DFT results

| Compound | Space group | Theory | Result |
|---|---|---|---|
| trigonal Cu2CdSnO4 | P-3m1 | RPBE+D3 | N(EF) 0.755 states/eV per atom; max. atomic spin moment ms 0.004 μ_B |
| tetragonal La6AlPb | P4/mmm | r²SCAN | near-Fermi-level density of states (DOS, window half-width ≈ 0.2 eV) 1.307 states/eV per atom |